Simulation summary

CF3COOH adsorbed on α-quartz SiO2(0001) with 9.7 geminal silanols per nm², coverage 0.70 per nm², intact by ωB97M-V//r2SCAN+rVV10 (remark: the same calculation in r2SCAN+rVV10 missed its lab check) → energy of adsorption, negative when adsorption is favorable -0.58 eV